We ran r2SCAN on the (110) surface of HfZrTi2Sb2 in I4mm and found that its surface energy is 1.30 J/m².
When the GaZrHf$_2$C (021) surface in Cmcm, No. 63 is calculated with r2SCAN, the surface energy is 2.30 J/m².
We ran r²SCAN+rVV10 on the TiAsTe (010) surface in Immm, No. 71 and found that its surface energy is 0.73 J/m².
We ran r2SCAN on the ordered Sr$_{0.75}$Ca$_{0.25}$O (100) surface in Pm$\bar{3}$m, No. 221 and found that its surface energy is 0.62 J/m².